Simulation summary

Task: estimate the harmonic phonons in HSE06 (as a correction to r2SCAN's, with PBEsol+U's Born charges) result for MgPt3O6 in R3.
Answer: one-dimensional root-mean-square displacement of magnesium at 298 K (HSE06) 0.08 Å and Mg phonon band center from HSE06 283 cm^-1